Calculated properties

Q: What does r2SCAN meta-GGA give for chalcopyrite CuInS2 (I-42d)?
A: The Hill-averaged shear modulus G_H is 27.22 GPa, the VRH-averaged elastic modulus E is 72.70 GPa, the elastic stiffness constant C11 is 93.55 GPa, the elastic stiffness constant C12 is 61.84 GPa and the elastic stiffness constant C13 is 63.53 GPa.

Q: What does r2SCAN meta-GGA give for Cd3SeTe2 (No. 156)?
A: The atomic volume is 33.0 Å³ per atom.

Task: estimate the GGA-PBEsol result for CaCuRuGe2 (I-4m2).
Answer: intrinsic resistivity at 300 K 31.6 μΩ cm

Task: estimate the r2SCAN meta-GGA result for BiTi2 (No. 139) (+3% (100) biaxial strain).
Answer: DOS near E_F (about ±0.2 eV) 1.111 states/eV per atom, strain energy 13.77 meV atom⁻¹ and ⟨σ_∥⟩ (tension positive) 3.484 GPa

Task: estimate the rVV10 result for P (phosphorus) (No. 164).
Answer: DOS near E_F (about ±0.4 eV) 0.137 states/eV per atom

Q: What does rMS-RPBEl give for CoNi4Pd (No. 10)?
A: The DOS near E_F (about ±0.4 eV) is 1.012 states/eV per atom, the degree of spin polarisation around E_F is -69.99 % and the highest spin magnetic moment among all atomic sites is 2.046 μ_B.

Task: estimate the GGA-PBEsol result for Cd2Mg3Te6Zn (No. 1).
Answer: theoretical density 4.784 g cm⁻³, mean distance to the closest neighbouring atom 2.722 angstrom, cell length a 7.823 angstrom, lattice constant b 7.825 angstrom, cell parameter along the c axis 7.827 angstrom and average distance d_avg from Zn to the 4 nearest atoms 2.648 angstrom

Q: What does r2SCAN meta-GGA give for La4Sc (No. 166) (at p = 0.5 GPa)?
A: The atomic volume is 33.6 Å³ per atom.

Q: What does rSCAN give for CrF6Sr (No. 149) (lattice parameters set to SrMoF6 values)?
A: The highest spin magnetic moment among all atomic sites is 1.931 μ_B.

Q: What does GGA-PBEsol give for full-Heusler AlCo2Fe (uniaxially strained by -1.5% along [111]) (remark: without LO-TO splitting)?
A: The ω_max(Γ) is 380 cm^-1.

Q: What does r2SCAN meta-GGA give for ordered Hf0.5Ti0.5SeTe (No. 156) (remark: doubtful: it includes the strain energy of another functional's geometry)?
A: The formation enthalpy is -1.15 eV atom⁻¹.

Q: What does TASK give for Mg2PbSe4Sn (No. 10) (lattice parameters set to Mg2PbSnS4 values)?
A: The theoretical bandgap energy is 0.70 eV.

Task: estimate the r2SCAN meta-GGA result for Al2As7Ga3In2 (No. 160) (remark: without LO-TO splitting).
Answer: ω_max(Γ) 376 cm^-1

Q: What does PET-OMAD-S (machine-learned potential) give for CSi7 (No. 115) (-0.8% (110) biaxial strain)?
A: The strain energy is 1.124 meV atom⁻¹ and the ⟨σ_∥⟩ (tension positive) is -1.348 GPa.

Q: What does GGA-PBEsol give for CdBe3S3Se (Pmm2) (+3% uniaxial strain along [100])?
A: The wavenumber of the lowest-lying optical phonon at the Brillouin zone centre (negative if imaginary) is 68.73 cm^-1.

Q: What does r2SCAN meta-GGA give for AgPd2Sn (P4/mmm)?
A: The atomic volume is 16.9 Å³ per atom.

Q: What does WC give for La2N (No. 164)?
A: The DOS near E_F (about ±0.2 eV) is 0.839 states/eV per atom and the Fermi-surface average of v_F is 3.486 10⁵ m/s.

Task: estimate the HSE06 hybrid DFT result for ZnSnF6 (zinc hexafluorostannate) (No. 148).
Answer: theoretical bandgap energy 6.35 eV

Task: estimate the r2SCAN meta-GGA result for Ag2Ga3LiO6 (No. 12).
Answer: cell length a 5.169 angstrom, lattice constant b 8.953 angstrom, cell parameter along the c axis 6.276 angstrom, theoretical density 6.279 g cm⁻³, mean distance to the closest neighbouring atom 1.984 angstrom and β (conventional cell) 106.0 degrees

Task: estimate the MACE-MPA-0 (machine-learned potential) result for K2SrMgBi2 (P-4m2).
Answer: wavenumber of the lowest-lying optical phonon at the Brillouin zone centre (negative if imaginary) 48.69 cm^-1

Q: What does PET-OMAD-S (machine-learned potential) give for As2CaSi (No. 122) (remark: doubtful: the cell is unstable against strain in DFT)?
A: The elastic stiffness constant C11 is 118.4 GPa, the elastic stiffness constant C12 is 51.39 GPa, the elastic stiffness constant C13 is 35.02 GPa, the elastic stiffness constant C33 is 37.64 GPa and the elastic stiffness constant C44 is 11.36 GPa.

Task: estimate the PET-OMAD-S (machine-learned potential) result for AgCd2Nb (No. 123) (remark: without LO-TO splitting).
Answer: ω_max(Γ) 185 cm^-1

Task: estimate the DFT-LDA result for CaSO4 (I41/amd).
Answer: theoretical bandgap energy 6.21 eV

Q: What does vdW-DF3-opt2 give for GaGeIr (No. 216) (lattice parameters set to CoGaGe values)?
A: The DOS near E_F (about ±0.2 eV) is 0.489 states/eV per atom and the Fermi-surface average of v_F is 8.165 10⁵ m/s.

Q: What does GGA-PBEsol give for IrPtTi4 (No. 123)?
A: The wavenumber of the lowest-lying optical phonon at the Brillouin zone centre (negative if imaginary) is 86.75 cm^-1, the ρ_ab (phonon-limited, 300 K) is 16.56 μΩ cm, the phonon-limited resistivity along the c axis at 300 K is 24.36 μΩ cm, the total EPC strength λ is 0.313 and the electronic MFP λ_e (T = 300 K) is 7.183 nm.

Q: What does MACE-MPA-0 (machine-learned potential) give for Ti3C2N (P-3m1)?
A: The wavenumber of the lowest-lying optical phonon at the Brillouin zone centre (negative if imaginary) is 180.9 cm^-1.

Task: estimate the HLE17 result for PtSBr2 (P21/m) (-1% biaxial strain in the (100) plane).
Answer: theoretical E_g^dir 1.715 eV

Task: estimate the DFT-LDA result for Hf2Lu2O5Se2 (No. 139).
Answer: average electron effective mass 0.57 m_0

Q: What does DFT-LDA give for NbPt3 (No. 221) (remark: without LO-TO splitting)?
A: The ω_max(Γ) is 171 cm^-1.

Task: estimate the GGA-PBEsol result for O2RbSc (No. 166).
Answer: 50th-percentile optical transition energy 8.208 eV

Task: estimate the GGA-PBEsol result for TiPdNiGa (F-43m).
Answer: atomic volume 13.6 Å³ per atom

Q: What does rVV10 give for S5TeV2Zr (No. 156)?
A: The elastic stiffness constant C13 is 12.31 GPa, the elastic stiffness constant C33 is 45.73 GPa, the elastic stiffness constant C44 is 6.62 GPa, the highest spin magnetic moment among all atomic sites is 0.872 μ_B and the polycrystalline Poisson's ratio ν (Hill average) is 0.299.